formula & system & functional & remark & surface reaction energy before product desorption [eV] \\
\hline
RuAl(110) with 1.0 chlorine atoms per square nanometre on the terrace & etch step *Ru + *Cl → RuCl(g) (the Ru is an adatom, and takes Cl from the terrace), surface unit cell of 1.00 nm² & r2SCAN+rVV10 & not checked against measurements; its electronic state is in doubt; r2SCAN+rVV10's magnetism here may be an artefact & -0.17 \\